{"compound": "hafnium(IV) selenide", "space_group": "P6₃/mmc, hexagonal", "method": "optB88-vdW", "energy relative to the 1T phase [meV per atom]": 182.3}
{"compound": "stannic selenide", "space_group": "Pa-3, cubic", "method": "DFT-PBEsol", "remark": "doubtful: it includes the strain energy of another functional's geometry", "energy relative to the 1T phase [meV per atom]": 204.8}